compound & case & theory & remark & NQCC C_Q for ¹⁷O [MHz] & η (EFG) \\
\hline
amorphous InGaZnO₄ generated with a cooling rate of 270 K/ps & O atom (neighbours Ga at 1.87 Å (which has 4 O), Zn at 2.04 Å (3 O), Zn at 2.06 Å (4 O), In at 2.18 Å (6 O); 2.69 Å from the defect) at interstitial H (charge -1; as H on metal; nearest metals Zn at 1.6 Å, Zn at 2.0 Å, In at 2.7 Å, Ga at 2.8 Å and Zn at 3.1 Å) & DFT (r2SCAN) & such values missed their lab check; a learned potential made the glass; usually not the lowest form at this charge; includes a lasting rearrangement of the glass & 3.45 & 0.50 \\